First-principles data

With r²SCAN+SOC, we obtain for a Nb atom occupying a Hf lattice site (Nb_{Hf}) (6-fold site) in hafnium silicide Hf3Si2 [P4/mbm] (Nb doping level: 4.17%) a D(E) averaged from about 0.4 eV below to about 0.4 eV above EF of 0.608 states/eV per atom. With PBEsol, we obtain for Sc6Ge2PTe3 [C2/m] a D(E) averaged from about 0.4 eV below to about 0.4 eV above EF of 0.286 states/eV per atom, a modulus of rigidity (Hill average) of 48.20 GPa, a Young's modulus E in the Hill approximation of 119.9 GPa, a Hill-averaged Poisson ratio of 0.244, a polycrystalline longitudinal elastic wave velocity vl of 5.222 km/s and a vt (polycrystal) of 3.039 km/s. Calculations on Ta4Nb4CN3 [P3m1] with r²SCAN+SOC yield a D(E) averaged from about 0.4 eV below to about 0.4 eV above EF of 0.402 states/eV per atom. With r²SCAN+SOC, we obtain for the tantalum molybdenum nitride Ta3MoN2 [P3m1] a D(E) averaged from about 0.4 eV below to about 0.4 eV above EF of 0.502 states/eV per atom. Calculations on a Hg atom occupying a Ga lattice site (Hg_{Ga}) (next to 3 Pd, 2 Pt and 6 Ti) in Ti-Pt-Pd-Ga compound Ti2PtPdGa2 [P-6m2] (Hg doping level: 6.25%) with SCAN+rVV10 yield a D(E) averaged from about 0.4 eV below to about 0.4 eV above EF of 0.607 states/eV per atom. With WC, we obtain for the Ba-Sr-Cu compound BaSr2Cu [R3m] a D(E) averaged from about 0.4 eV below to about 0.4 eV above EF of 0.841 states/eV per atom. Calculations on a neutral La vacancy (V_{La}) (next to 3 P and 3 S) in La3P2S [P-3m1] (54-atom simulation cell) with rMS-RPBEl (remark: doubtful) yield a D(E) averaged from about 0.4 eV below to about 0.4 eV above EF of 0.233 states/eV per atom. With r2SCAN, we obtain for a S atom occupying a C lattice site (S_{C}) in rocksalt TiC [Fm-3m] (site fraction 1/27) a D(E) averaged from about 0.4 eV below to about 0.4 eV above EF of 0.171 states/eV per atom. Calculations on Ta2MoOs [Fm-3m] with revTPSS yield a D(E) averaged from about 0.4 eV below to about 0.4 eV above EF of 0.315 states/eV per atom. Calculations on the Cr-Fe-Pt compound Cr2FePt9 [P4/mmm] with mBEEF yield a D(E) averaged from about 0.4 eV below to about 0.4 eV above EF of 0.923 states/eV per atom, a spin polarisation near the Fermi level of 35.94 % and a maximum local spin moment of 3.591 μ_B. Calculations on the lanthanum bismuth sulfide La2BiS [R-3m] with r2SCAN yield a D(E) averaged from about 0.4 eV below to about 0.4 eV above EF of 0.453 states/eV per atom. Calculations on Y6SbP2Se3 [P-1] with r2SCAN yield a D(E) averaged from about 0.4 eV below to about 0.4 eV above EF of 0.313 states/eV per atom. Calculations on a Cl atom occupying a S lattice site (Cl_{S}) (next to 2 Cu and 2 Fe) in copper iron sulfide CuFe2S3 [Pnma] (site fraction 1/12) with optB88-vdW (remark: doubtful: the run may have ended in a false, metastable or unconverged electronic or spin state) yield a D(E) averaged from about 0.4 eV below to about 0.4 eV above EF of 0.718 states/eV per atom. With PBEsol, we obtain for the Nb-Cr-Al compound Nb5Cr4Al [P4/mmm] a D(E) averaged from about 0.4 eV below to about 0.4 eV above EF of 0.918 states/eV per atom. With r2SCAN, we obtain for an Ag atom occupying a Ga lattice site (Ag_{Ga}) in Cr2GaC MAX phase (site fraction 1/8) a D(E) averaged from about 0.4 eV below to about 0.4 eV above EF of 0.781 states/eV per atom. With PBEsol, we obtain for the Zr-Ag-Cu compound ZrAgCu [P-6m2] a D(E) averaged from about 0.4 eV below to about 0.4 eV above EF of 0.643 states/eV per atom. Calculations on Hf substituting for Ba in BaLaTi2O5 [P4/mmm] (1 in 4) with r²SCAN+D3(BJ)+SOC yield a D(E) averaged from about 0.4 eV below to about 0.4 eV above EF of 0.477 states/eV per atom. Calculations on Sc3TaPt12 [P4/mmm] with r²SCAN+D3(BJ) yield a D(E) averaged from about 0.4 eV below to about 0.4 eV above EF of 0.424 states/eV per atom. Calculations on Ca2RhIr3Sn4 [P-4m2] with AM05 yield a D(E) averaged from about 0.4 eV below to about 0.4 eV above EF of 0.500 states/eV per atom. With r2SCAN, we obtain for a neutral Ge vacancy (site 1 of 3) in Sr2Rh3PdGe4 [P-4m2] (30-atom cell) a D(E) averaged from about 0.4 eV below to about 0.4 eV above EF of 0.587 states/eV per atom. With r2SCAN, we obtain for a Bi atom occupying a Mo lattice site (Bi_{Mo}) (site 2 of 2) in titanium molybdenum sulfide TiMo2S6 [Cm] (site fraction 1/6) a D(E) averaged from about 0.4 eV below to about 0.4 eV above EF of 0.327 states/eV per atom. With PBEsol, we obtain for a Nb atom occupying a Ti lattice site (Nb_{Ti}) in δ′-Ti2N [I41/amd] (Nb doping level: 12.5%) a D(E) averaged from about 0.4 eV below to about 0.4 eV above EF of 0.509 states/eV per atom. Calculations on Cu6ZnGa [P-6m2] with PBEsol yield a D(E) averaged from about 0.4 eV below to about 0.4 eV above EF of 0.292 states/eV per atom. Calculations on the Mg-Ir-Ag-In compound MgIrAgIn [F-43m] with r2SCAN yield a D(E) averaged from about 0.4 eV below to about 0.4 eV above EF of 0.369 states/eV per atom. With r²SCAN-L, we obtain for Ni4Ga3Ge [R3] a D(E) averaged from about 0.4 eV below to about 0.4 eV above EF of 0.288 states/eV per atom. With r2SCAN, we obtain for a Sn atom occupying a P lattice site (Sn_{P}) (site 2 of 2) in ordered InP0.6As0.4 [C2/m] (site fraction 1/9) a D(E) averaged from about 0.4 eV below to about 0.4 eV above EF of 0.442 states/eV per atom. With rev-vdW-DF2, we obtain for the Y-Cu-Ga compound YCu6Ga6 [C2/m] a D(E) averaged from about 0.4 eV below to about 0.4 eV above EF of 0.263 states/eV per atom. Calculations on the manganese cobalt boride MnCo3B2 [Fmm2] with SOGGA yield a D(E) averaged from about 0.4 eV below to about 0.4 eV above EF of 0.868 states/eV per atom, a spin polarisation near the Fermi level of -21.27 % and a maximum local spin moment of 2.236 μ_B. With r2SCAN, we obtain for La4GeP2Se [P2/m] a D(E) averaged from about 0.4 eV below to about 0.4 eV above EF of 0.272 states/eV per atom. Calculations on the Pd-Al compound PdAl3 [P21/m] with r2SCAN yield a D(E) averaged from about 0.4 eV below to about 0.4 eV above EF of 0.254 states/eV per atom. With HSE06, we obtain for the scandium zirconium nitride Sc3Zr5N8 [R-3m] a D(E) averaged from about 0.4 eV below to about 0.4 eV above EF of 0.224 states/eV per atom. Calculations on a neutral W vacancy (V_{W}) (site 1 of 2) in W-Ir-Pt compound W2Ir5Pt [Amm2] (32-atom simulation cell) with r2SCAN yield a D(E) averaged from about 0.4 eV below to about 0.4 eV above EF of 0.544 states/eV per atom.